Computed values

## B3 V1 (C2/m), (010) surface, terminated by B3 V1 over B3 V1
r2SCAN results
surface relaxation Δz of the outer V atoms (relative to the slab center, outward positive): -0.10 angstrom

## ordered CdSiAs1.5P0.5 (C2), (101) surface, terminated by As over Cd2Si2AsP
r2SCAN results
surface relaxation Δz of the outer As atoms (relative to the slab center, outward positive): 0.35 angstrom

## B2 Cr1 Ga1 O6 (R-3), (11-20) surface, terminated by O over 2 O
r2SCAN+U results
surface relaxation Δz of the outer O atoms (relative to the slab center, outward positive): -0.30 angstrom

## O8 Sr1 Te3 (P42/m), (211) surface, terminated by half a layer of O over Te (out of TeO), O (out of TeO), half a layer of O and SrO
r2SCAN results
surface relaxation Δz of the outer O atoms (relative to the slab center, outward positive): -0.07 angstrom

## Na2 O4 Pd3 (Immm), (013) surface, terminated by NaO over Pd
r2SCAN results
surface relaxation Δz of the outer Na atoms (relative to the slab center, outward positive): -0.08 angstrom
surface relaxation Δz of the outer O atoms (relative to the slab center, outward positive): -0.28 angstrom

## ordered In0.5Ga0.5N (Pmc21), (010) surface, terminated by InN over Ga
r2SCAN results
surface relaxation Δz of the outer N atoms (relative to the slab center, outward positive): 0.00 angstrom
surface relaxation Δz of the outer In atoms (relative to the slab center, outward positive): -0.22 angstrom

## C10H8O6Zn (C2/c), (111) surface, terminated by H (out of HC2) over H (out of H2C2), HC (out of ZnHCO3), H, H, HO, C, ZnO3 (out of ZnHCO3), HC2 (out of H2C2), 2 C (out of HC2) and HO2
r2SCAN+rVV10 results
surface relaxation Δz of the outer H atoms (relative to the slab center, outward positive): -0.29 angstrom

## lithium metaarsenate (LiAsO3) (C2/c), (110) surface, terminated by O over Li
r2SCAN results
surface relaxation Δz of the outer O atoms (relative to the slab center, outward positive): 0.00 angstrom

## Au1 Nd2 O1 P2 (C2/m), (40-3) surface, terminated by P over O
r2SCAN results
surface relaxation Δz of the outer P atoms (relative to the slab center, outward positive): -0.17 angstrom

## CsCl-type YbCd, (111) surface, terminated by half a layer of Cd over Yb
r2SCAN results
surface relaxation Δz of the outer Cd atoms (relative to the slab center, outward positive): -0.31 angstrom

## silver sulfite (Ag2SO3) (P21/c), (001) surface, terminated by O over Ag
r2SCAN results
surface relaxation Δz of the outer O atoms (relative to the slab center, outward positive): 0.13 angstrom

## Cr2 Fe1 Se4 (C2/m), (100) surface, terminated by Cr over Se
r2SCAN results
surface relaxation Δz of the outer Cr atoms (relative to the slab center, outward positive): -2.69 angstrom